crystal  case  method  new O–Ca bond length in the product [Å]
CaF2 surface with (111) orientation  ligand transfer F* + Hacac → acac* + HF, which hands acac to a top Ca atom (originally bonded to 7 F), surface area of 1.52 nm² per cell  r²SCAN+rVV10  2.57